* interface of CdTe with Hg₀.₆₂₅Zn₀.₃₇₅Te grown on CdTe(001): HSE06 + spin-orbit coupling electron barrier from the first layer into the second -0.605 eV, hole barrier from the first layer into the second -0.375 eV, calculated first layer's gap 1.266 eV, calculated second layer's gap 0.287 eV
* interface of Al₀.₃₁₂₅Ga₀.₆₈₇₅As₀.₈₇₅P₀.₁₂₅ with Al₀.₂₅Ga₀.₇₅As grown on GaAs(110): HSE06 + spin-orbit coupling electron barrier from the first layer into the second -0.098 eV, hole barrier from the first layer into the second -0.074 eV, calculated first layer's gap 1.797 eV, calculated second layer's gap 1.624 eV